Formula	Symmetry	Theory	Result
NaTlPdF6	P42nm	r2SCAN shifted to the HSE06 gap	RI (long-wavelength limit) 1.63; ε_inf 2.67; real refractive index (589 nm) 1.68; birefringence Δn at long wavelengths 0.031; birefringence value (Δn) at λ = 589 nm 0.025; reciprocal dispersive power 18
TmNiSn	Pnma	r²SCAN	Im ε_inter at ħω = 0.5 eV 34; Im ε_inter at ħω = 0.75 eV 18; Im ε_inter at ħω = 1 eV 19; Im ε_inter at ħω = 1.25 eV 20; Im ε_inter at ħω = 1.5 eV 19; Im ε_inter at ħω = 2 eV 16
K2Na3InCl6	C2/m	r2SCAN+rVV10	energy above the convex hull 44 meV per atom; atomization energy per atom 3.28 eV/atom; volumetric mass density 2.54 g/cm³
Ta3Al	Cmcm	r²SCAN	mean Ta Bader volume 18.6 Å3; mean Al Bader volume 13.7 Å3